[r2SCAN meta-GGA] orthorhombic YGa4N5 (No. 36): density = 5.98 g/cm³, energy above competing phases = 47 meV/atom, cohesive energy = 4.81 eV/atom